Q: What does PBEsol (partly with r2SCAN force constants) + T-matrix and Boltzmann transport give for zinc-site cerium in wurtzite OZn (direction-averaged, q = +2, n_def = 1e20 cm⁻³, carrier-phonon scattering not included) (remark: the same calculation in r2SCAN missed its lab check on dopants that give free carriers; the defect's scattering is probably a little low)?
A: The LTC at 300 K with the defect modelled solely by changes in interatomic force constants is 24.8 W m-1 K-1.

Task: estimate the HSE06 (partly with r2SCAN force constants) + T-matrix and Boltzmann transport result for tellurium-site tin in TeZn (space group No. 216) ([defect] = 1×10²⁰ cm⁻³, q = -2, ignoring scattering from mobile carriers) (remark: the same calculation in r2SCAN missed its lab check on dopants that give free carriers; the defect's scattering is probably a little low; the change in the bonds probably reaches beyond the atoms calculated).
Answer: LTC at 300 K with the defect modelled solely by changes in interatomic force constants 13.1 W m-1 K-1